First-principles data

## U2MoWB8 (#38)
DFT (r2SCAN) results
remark: doubtful
near-EF spin polarization: 26.16 %
maximum spin magnetic moment on a single atom: 1.730 Bohr magnetons
energy of mixing ΔE_mix (reference states: UMoB4 and UWB4, both in space group Cmmm): -0.649 meV per atom

## Cr2CoGe (F-43m), (110) surface, 6.0 Å film
DFT (PBEsol) results
remark: doubtful: the result may have an error that comes from the set-up or the analysis
near-EF spin polarization: -52.98 %

## ScVF6 (#225)
DFT (r2SCAN) results
remark: doubtful: the run may have ended in a false, metastable or unconverged electronic or spin state
near-EF spin polarization: 100 %